Simulation summary

Within r2SCAN, Ba3Al5 (10-11) [P6_3/mmc] (terminated by Al over Ba) is found to have a vacuum work function of 2.0 eV.
Within r2SCAN, Sr5W3O14 (001) [Cc] (terminated by Sr over Sr and O) is found to have an energy of occupied surface states above the valence band maximum of 0.31 eV and a direction-averaged surface stress (tensile positive) of -1.4 N/m.
ZnSb2O4 [P4_2/mbc] was studied in r2SCAN, where its energy above the convex hull equals 0.0 meV/atom, its atomisation energy per atom equals 4.04 eV atom⁻¹, its D_calc equals 5.68 g/cm^3 and its formation energy with SOC equals -1.470 eV atom⁻¹.
A vacancy of O next to interstitial H in alpha-quartz SiO2 [P3221] was studied in HSE06 (remark: v_O–H_i(+3) is lower with its parts further apart; v_O–H_i(+3) may not be converged), where its Eb (EF at the VBM, energy released on pairing) equals -1.66 eV.
Within r2SCAN, the (001) surface of Cu2AuGa [Pmmn] (ending in Au over Ga) is found to have an E_surf of 0.9 J m⁻².
Within r2SCAN, K2PO3F (001) [Pnma] (terminated by K over 2 O, from the bulk band edges) is found to have an electron affinity (EA) of -0.1 eV.
Within r²SCAN+rVV10 with HSE06 band edges, a nitrogen substitutional on tellurium (N(Te)) in AgHg2AlTe4 [I-42m] (in the growth limit that most favours this defect) is found to have a ΔEf(q = +1) with the Fermi energy at the VBM of 4.91 eV, a ΔEf(q = 0) with the Fermi energy at the VBM of 4.53 eV and a ΔEf(q = -1) with the Fermi energy at the VBM of 4.55 eV.
Within r2SCAN, half-Heusler VRuSb (110) [F-43m] (terminated by VRuSb over VRuSb) is found to have a displacement of surface vanadium atoms away from the middle of the slab of -0.22 Å, a displacement of surface ruthenium atoms away from the middle of the slab of -0.20 Å and a displacement of surface antimony atoms away from the middle of the slab of 0.28 Å.
C22H24La2O16 [P-1] was studied in r²SCAN+rVV10, where its layer thickness d (between outermost atomic centres) equals 12.37 Å, its interlayer d-spacing of the bulk equals 9.30 Å and its shortest interlayer contact equals 1.65 Å.
Within r2SCAN, α-Sr (100) (terminated by Sr over Sr) is found to have a direction-averaged surface stress (tensile positive) of 0.2 N/m.
Within r2SCAN, the (0001) surface of CsK2 [P63/mmc] (ending in 3 K over Cs) is found to have a vacuum work function of 2.3 eV.
Mg2RuO4 (110) [P4_122] (terminated by half a plane of Mg over Mg2Ru2O6) was studied in r2SCAN, where its theoretical Eg(surface) equals 0.40 eV.
The silicon–titanium complex (Si(N)–Ti(Si)) in beta-Si3N4 was studied in HSE06, where its μ_spin(q = +3) equals 2 Bohr magnetons, its μ_spin(q = +1) equals 0 Bohr magnetons, its μ_spin(q = 0) equals 1 Bohr magnetons and its μ_spin(q = -2) equals 1 Bohr magnetons.
Sr2ScNbO6 (001) [P2_1/c] (terminated by Sr2O2 over 2 O, from the bulk band edges) was studied in HSE06, where its electron affinity (EA) equals 0.4 eV.
A random alloy of Sr1.9Ba1.1V2O8 [R-3m] was studied in r2SCAN (remark: The cell didn't keep the structure that is given, since the atoms of one kind of site moved 0.17 Å together, so its values are those of a distorted form), where its heat of formation equals -3.1 eV atom⁻¹.
Within r²SCAN+rVV10, C2H8Cl2CuN4 (11-1) [C2/c] (terminated by 3 N over H2N, from the bulk band edges) is found to have an electron affinity (EA) of 5.0 eV.